DFT (PBEsol) run on NbWMo3 in Fmm2, -1% biaxial strain in the (001) plane (remark: doubtful) finished: energy difference ΔE with respect to the unstrained lattice = 4.678 meV atom⁻¹
DFT-LDA run on simple cubic elemental tin, initial symmetry R-3m finished: D(E) averaged from about 0.4 eV below to about 0.4 eV above E_F = 0.586 states/eV per atom
DFT (PBEsol) run on LuNbO4 (lutetium orthoniobate) in No. 115 finished: V/N = 11 Å^3/atom
RPBE run on Hf2Ta3C5 in No. 166, -0.5% axial strain in the [1-100] direction finished: computed band gap E_g = 0.0 eV
HSE06@PBE run on BaAl2HfO6 in P4/mmm finished: computed direct gap E_g,dir = 4.365 eV
PET-OMat-S+D3(BJ) (machine-learned potential) run on SbI3 (antimony(III) iodide) in No. 173 finished: frequency of the lowest Γ-point optical mode (negative values denote imaginary frequencies) = 36.03 cm⁻¹
DFT (PBEsol) run on SiO2 in P6222 finished: total-energy difference E − E_Imma = 0.44 meV atom⁻¹
PBEsol+D3(BJ) run on InGa2N3 in No. 156 finished: V/N = 13 Å^3/atom
DFT (PBE) run on AuAgGa2 in Fm-3m finished: D(E) averaged from about 0.2 eV below to about 0.2 eV above E_F = 0.354 states/eV per atom, Fermi-surface average of v_F = 11.68 10⁵ m/s, elastic constant C11 = 63.83 GPa, elastic constant C12 = 74.26 GPa, elastic constant C44 = -7.60 GPa
GLLB-SC run on Sn5ZnO6 in No. 25, under uniaxial strain of +2% in the [010] direction, other dimensions fixed finished: computed band gap E_g = 0.9 eV
DFT (PBEsol) run on half-Heusler YNiBi, +1.5% isotropic strain within the (001) plane (remark: doubtful: the gap is so narrow that the bands may be crossed or inverted) finished: computed direct gap E_g,dir = 0.490 eV
PET-OMat-S (machine-learned potential) run on La2Ag17 in R-3m finished: frequency of the lowest Γ-point optical mode (negative values denote imaginary frequencies) = 32.02 cm⁻¹